Computed values

compound & space group & case & experimental value & theory & remark & electron band mass [m_e] \\
\hline
Sc2Sr2O5 & P4/mmm, #123 & ε_[100] = -1%, uniaxial & - & mBJ & - & 0.88 \\
C6H6S6 & P2_1/c, #14 & ε_[010] = +1.6%, uniaxial & - & LDA & - & 1.61 \\
C12H30I4N2 & C2/m, #12 & under 6 GPa pressure & - & HISS+SOC & - & 1.35 \\
Cl (chlorine) & Cmce, #64 & - & - & vdW-DF-cx & doubtful & 7.89 \\
C4H6N4O3Se2 & P-1, #2 & - & - & HSEsol & - & 2.52 \\
Mg2MoO4 & C2/c & - & - & PBEsol & - & 1.03 \\
SrO2 & I4/mmm & - & - & PBEsol & - & 0.59 \\
alpha-boron & - & ε_[11-20] = -0.8%, uniaxial & unstrained B (β-rhombohedral, R-3m): electron mass = 4.5 m_e & HSE03 & doubtful & 1.23 \\
C16H6F4N2O2 & P2_1/c, #14 & under 4 GPa pressure & - & r2SCAN+D3(BJ)-ATM & - & 3.89 \\
mixed-valence perovskite AuCsBr3 & - & (001) plane strained biaxially by -0.8% & - & r²SCAN & - & 0.17 \\
TiCdK2O4 & I-4, #82 & +1.12% shear deformation between [001] and [110] & - & HSE06 & doubtful: it relaxed to a cell whose proportions differ from the given one's by over 8% & 0.65 \\
Fr3HBr2 & P-3m1, #164 & - & - & r2SCAN+SOC & - & 0.44 \\
HgZnSSe & P3m1, #156 & (10-10) plane strained biaxially by -4.5% & - & PBEsol & doubtful: the gap is so narrow that the bands may be inverted & 0.05 \\
RbCsTeSe & P3m1, #156 & - & - & HSE06 & - & 0.34 \\
ZnTe & P6422 & at 8 GPa & ZnTe (F-43m) at ambient pressure: electron mass = 0.12 m_e (average weighted mass) & HSE06 & - & 0.24 \\
Na2ZrF6 & P-31m & - & - & LDA+U & doubtful & 5.52 \\
Au4KRbCs6P4 & Cm, #8 & - & - & PBEsol & - & 0.38 \\
ScPS4 (scandium thiophosphate) & P-1, #2 & (001) plane strained biaxially by -0.75% & - & LDA & - & 0.96 \\
CaO2 & Pa-3 & - & - & r2SCAN+D4 & doubtful & 3.17 \\
Sr6AsP2At3 & C2/c, #15 & - & - & PBEsol & doubtful & 0.42 \\
SrAsH & R3m, #160 & (0001) plane strained biaxially by +0.75% & - & r2SCAN-L & - & 0.40 \\
LaYO3 & R-3 & - & - & PBEsol & - & 0.57 \\
In5Ga3S8 & P3m1 & - & - & r2SCAN+D3(BJ) & - & 0.20 \\
HgZn2MgS4 & I-4, #82 & - & - & TM & - & 0.18 \\
RbAuF6 & R-3m & - & - & LDA & doubtful & 3.15 \\
Cs2NbO3F & I4mm & - & - & BLYP & doubtful & 0.45 \\
GeSi5 & P-3m1, #164 & ε_[0001] = -2%, uniaxial & - & LDA & doubtful: the gap is so narrow that the bands may be inverted & 0.29 \\
HfCe2O6 & P-3m1, #164 & - & - & LDA & doubtful & 3.97 \\
PbHgMg4Se4Te2 & Cm, #8 & (010) plane strained biaxially by -3% & - & rSCAN & - & 0.24 \\
B7N4P3 & I-4m2, #119 & ε_[100] = +1%, uniaxial & - & r²SCAN & doubtful & 0.36 \\
Al2Ga2BP5 & R3m, #160 & cell parameters taken from Ga2Al2BAs5 & - & PBEsol & - & 0.14 \\
C8H6IN & P-1, #2 & - & - & GLLB-SC & - & 3.47 \\